First-principles data

PBEsol+DMFT run on Y2MnNi4As3 (P-4m2) finished: maximum long-time d-shell magnetic moment in the paramagnetic phase = 3.472 μB, largest instantaneous d-shell magnetic moment = 3.635 μB